Simulation summary

sodium hafnate (C2/c)
functional: r²SCAN+D3(BJ)
static dielectric constant: 7

chalcopyrite cadmium germanium arsenide (I$\bar{4}$2d), ε_[110] = -1.5%, uniaxial
functional: GAM
energy relative to the unstrained cell: 1.452 meV/atom
uniaxial stress, positive in tension: -1.042 GPa